Calculated properties

When TiCoSi (#62) is calculated with PET-OMat-S (machine-learned potential), the enthalpy of formation is -0.82 eV per atom.
When a two-dimensional structure of Hf2SSe3 (#31) (thickness 1 layer) is calculated with HSE06+D3, the ⟨d_NN⟩ is 2.598 Å, the vertical distance between the top and bottom atoms is 3.156 Å, the cell parameter a is 3.713 Å and the b-axis length is 6.426 Å.
When the V3B4 (010) surface (#71) (6.0 Å thick film) is calculated with hybrid DFT (HSE06) (remark: doubtful: it includes the strain energy of another functional's geometry), the surface energy is 4.09 J/m2.
We ran hybrid DFT (HSE06) on neutral V_Zr in Sc3ZrO (#221) (supercell size: 40 atoms, reference: pure elements) (remark: doubtful: it includes the strain energy of another functional's geometry) and found that its energy of formation is 0.39 eV.
When Li_Cd in Rb2SrCdAs2 (#115) (1 of 4 replaced) is calculated with SOGGA, the net spin magnetisation per cell is 1 Bohr magnetons and the largest atomic spin magnetic moment is 0.075 Bohr magnetons.
We ran PET-MAD-S 1.6 (machine-learned potential) on Hf2TiSnS6Se2 (#8) (remark: doubtful: it includes the strain energy of another functional's geometry) and found that its enthalpy of formation is -1.33 eV per atom.
When the CsTlF2 (001) surface (#12) (16.2 Å thick film) is calculated with hybrid DFT (HSE06), the ⟨d_NN⟩ is 2.554 Å, the extent of the slab's atomic coordinates along the surface normal is 14.98 Å and the shortest nearest-neighbor distance is 2.367 Å.
When Zn_Si (site 4 of 4) in 8H-SiC (#186) (Zn doping level: 3.12%) is calculated with PBEsol+D3 (remark: doubtful), the net spin magnetisation per cell is 0.200 Bohr magnetons and the largest atomic spin magnetic moment is 0.044 Bohr magnetons.